DFT results

PET-MAD-S 1.6 (machine-learned potential) predicts that tantalum sulfide (Ta₃S₄) (P6₃/m, #176) has a bulk modulus B of 99 GPa. DFT (PBEsol) predicts that the (001) surface of Rh2AsSb (P21/c) (11.5 Å film) has a density of states within about 0.2 eV of the Fermi energy of 0.632 states/eV per atom. r²SCAN+D3(BJ) predicts that a 2D slab of ordered Zr₀.₇₅Ti₀.₂₅Te₂ (R3̄m, #166) (3 monolayers) has a mean nearest-neighbour (NN) spacing of 2.843 Å, a thickness excluding van der Waals radii of 17.49 Å and an average spacing between neighboring layers of 6.947 Å. DFT (PBEsol) predicts that Cd at the Zn position (Cd_{Zn}) in intermetallic Sc₄AgZn (P4/mmm, #123) (1/4 substitution) has a ΔE_sub of 0.25 eV.